amorphous Ga-Zn oxide (Ga:Zn = 2:1), Ga atom (bonded to 4 O at 1.82 to 1.86 Å) (the higher in coupling of 2 such), defect-free, quenched sample 1 by DFT (r2SCAN) (remark: such values missed their lab check; a learned potential made the glass) => ⁷¹Ga quadrupolar coupling constant C_Q 13.1 MHz, electric field gradient asymmetry parameter 0.59
am-InGaZnO4, Ga atom (bonded to 5 O; 3.34 Å from the defect) at an O vacancy holding one H (charge +1; as H on metal; the missing O was bonded to 3 In and 1 Zn; nearest metals In at 2.1 Å, In at 2.3 Å, In at 2.4 Å, Zn at 2.4 Å and Zn at 3.0 Å) by HSE06 on r2SCAN geometries (remark: such values missed their lab check; a learned potential made the glass) => ⁷¹Ga quadrupolar coupling constant C_Q -22.5 MHz